trigonal Ni₂Ir [P3̄m1, no. 164] | r2SCAN | real part of the dielectric function at 633 nm -15 | optical dielectric constant (imaginary part, 633 nm) 28
orthorhombic Yb₂PtGe₆ [Amm2, no. 38] | r2SCAN | E_f -0.47 eV per atom
Fe3InSnS2 [R-3m] | r2SCAN | real part of the dielectric function at 633 nm 2.4 | optical dielectric constant (imaginary part, 633 nm) 11
monoclinic Sr₂NiRhO₆ [P2₁/c, no. 14] | HSE06 | highest Ni on-site moment magnitude within atom-centered spheres 1.69 Bohr magnetons | highest Rh on-site moment magnitude within atom-centered spheres 1.34 Bohr magnetons | highest O on-site moment magnitude within atom-centered spheres 0.22 Bohr magnetons